DFT results

| crystal | symmetry | case | functional | ionization energy [eV] |
|---|---|---|---|---|
| CuV2O6 | P-1 | (110) surface, 6.4 Å film | hybrid DFT (HSE06) | 8.8 |